| formula | system | functional | remark | result |
|---|---|---|---|---|
| clean (100)-oriented TiN surface | Co atom (bonded to 3 C and H, and to N of the surface) of intact adsorbed CoCp(CO)2, coverage = 0.86/nm2 | r2SCAN+rVV10 | partly dissociated, with a bond stretched by over 18% | smallest bond length d(Co–C) 1.73 angstrom; maximum bond distance r_max(Co–C) 2.28 angstrom; Co–H bond length 1.80 angstrom; bond length between adsorbate Co and surface N 1.93 angstrom; Δz above the uppermost heavy atom of the adsorbate-free surface 1.8 angstrom |
| clean α-Al2O3(0001) | Co atom (in C11H10Co2O5; bonded to 5 C and Co, and to Al of the surface) of the adsorbed product of the step CCTBA → CO* + C11H10Co2O5* (CCTBA dissociates at its Co-C bond), coverage = 0.73/nm2 | r2SCAN+rVV10 | the product may have lower forms | smallest bond length d(Co–C) 1.75 angstrom; maximum bond distance r_max(Co–C) 2.06 angstrom; Co–Co bond length 2.52 angstrom; bond length between adsorbate Co and surface Al 2.65 angstrom; Δz above the uppermost heavy atom of the adsorbate-free surface 3.0 angstrom |
| clean (111) surface of platinum | Co atom (in C11H10Co2O5; bonded to 4 C, and to Pt of the surface) of the adsorbed product of the step CCTBA → CO* + C11H10Co2O5* (CCTBA dissociates at its Co-C bond), coverage = 0.94/nm2 | r2SCAN+rVV10 | the program warned about the relaxation's electronic state; the product may have lower forms | smallest bond length d(Co–C) 1.72 angstrom; maximum bond distance r_max(Co–C) 1.97 angstrom; bond length between adsorbate Co and surface Pt 2.78 angstrom; Δz above the uppermost heavy atom of the adsorbate-free surface 2.3 angstrom |
| bare monoclinic-phase HfO2 (001) substrate | Co atom (bonded to 7 C, and to 2 Hf of the surface) of intact adsorbed CoCp(CO)2, coverage = 0.95/nm2 | r2SCAN+rVV10 | the surface is metastable, as it has a lower form; a bond of the surface opens | smallest bond length d(Co–C) 1.80 angstrom; maximum bond distance r_max(Co–C) 2.12 angstrom; smallest r(Co–Hf) to a substrate atom 2.91 angstrom; d_max(Co–Hf) to the surface 3.10 angstrom; Δz above the uppermost heavy atom of the adsorbate-free surface 1.1 angstrom |